First-principles data

We ran r²SCAN+rVV10 on a free-standing (201) film of 3 cation layers cut from antipolar orthorhombic (Pbca) Hf0.5Zr0.5O2 (indexed on a 10.0 × 5.2 × 5.1 Å cell, Hf and Zr in alternate planes, bare) (remark: not checked against measurements) and found that its polymorph energy of the bulk from which the slab was cut, measured from the monoclinic (P21/c) bulk is 21.6 meV per cation. When a free-standing (112) film of 8 cation layers cut from tetragonal (P42/nmc) HfO2 (indexed on a 3.6 × 3.6 × 5.2 Å cell, with 3 × (O added as a peroxide) on each face per 36 Å² cell) is calculated with one-shot HSE06 on r²SCAN+rVV10 orbitals and geometries (remark: not checked against measurements), the polymorph energy of the bulk from which the slab was cut, measured from the monoclinic (P21/c) bulk is 155.5 meV per cation.